First-principles data

r²SCAN+rVV10 run on trigonal Rh2SbTe6 (space group P-3m1, no. 164) finished: volume = 26.4 Å³/atom
r²SCAN+rVV10 run on orthorhombic Zn3TeSe2 (space group Imm2, no. 44) finished: energy of formation = -0.71 eV/atom